Computed values

crystal, space group, system, method, remark, result
Se7S, Cm, -, rev-vdW-DF2, -, average DOS within approximately ±0.4 eV of the Fermi level 0.498 states/eV per atom; mixing energy relative to Se and S in the Pbam structure 13.39 meV per atom
IrPt4, I4/m, -, r²SCAN, -, average DOS within approximately ±0.4 eV of the Fermi level 1.387 states/eV per atom
ordered W0.375Mo0.625N, Cm, "neutral antisite W on the Mo sublattice (WMo) (site 3 of 3), 32-atom cell", DFT-LDA, -, average DOS within approximately ±0.4 eV of the Fermi level 0.380 states/eV per atom
MoTiSe2Te2, P3m1, "neutral antisite Te on the Ti sublattice (TeTi), 24-atom cell", rev-vdW-DF2, -, average DOS within approximately ±0.4 eV of the Fermi level 0.373 states/eV per atom
Si4GeC3, P-43m, "H substituting for C, 8.33% H", PW91, -, average DOS within approximately ±0.4 eV of the Fermi level 0.067 states/eV per atom
ruthenium nickel silicide RuNiSi4, P4/mmm, -, GGA-PBE, -, average DOS within approximately ±0.4 eV of the Fermi level 0.353 states/eV per atom
niobium molybdenum sulfide NbMo3S8, Pmm2, "P on the S site (PS) (site 3 of 4), 6.25% P", PBE+D3(BJ), doubtful, average DOS within approximately ±0.4 eV of the Fermi level 0.341 states/eV per atom
intermetallic Pt3Ag, Cmmm, "neutral Pt monovacancy (VPt) (site 1 of 2), under +0.5% of biaxial strain in the (110) plane, 32-atom cell", r2SCAN+SOC, -, average DOS within approximately ±0.4 eV of the Fermi level 0.838 states/eV per atom
ordered Ba0.5Ca0.5Al2, Pmmm, "neutral Al interstitial (Al(i)), 24-atom cell", GGA-PBE, -, average DOS within approximately ±0.4 eV of the Fermi level 0.530 states/eV per atom
tantalum nickel silicide Ta3Ni2Si, Fd-3m, "neutral Si monovacancy (VSi), 24-atom cell", r²SCAN, -, average DOS within approximately ±0.4 eV of the Fermi level 0.802 states/eV per atom
SnGe, R-3m, "Ga substituting for Sn, 1 in 14", GGA-PBE, -, average DOS within approximately ±0.4 eV of the Fermi level 0.129 states/eV per atom
hexagonal diamond Sn, P63/mmc, -, DFT-LDA, -, average DOS within approximately ±0.4 eV of the Fermi level 0.105 states/eV per atom
K2WBrCl5, I4mm, -, r²SCAN, doubtful, average DOS within approximately ±0.4 eV of the Fermi level 0.753 states/eV per atom
orthorhombic OsB2, Pmmn, "C substituting for B, 12.5% C", MS2, -, average DOS within approximately ±0.4 eV of the Fermi level 0.245 states/eV per atom
lutetium ruthenium carbide LuRu3C, Cmmm, "neutral C interstitial (C(i)), under +2.4% of biaxial strain in the (110) plane (on the ordered crystal's own axes), 30-atom cell", optB88-vdW, -, average DOS within approximately ±0.4 eV of the Fermi level 0.505 states/eV per atom
cesium osmium oxide CsOs2O6, I41/amd, "neutral Os interstitial (Os(i)), 36-atom cell", GGA-PBEsol, "doubtful: the average over energy may be far from the value at the Fermi level itself, and can even change the other way", average DOS within approximately ±0.4 eV of the Fermi level 0.508 states/eV per atom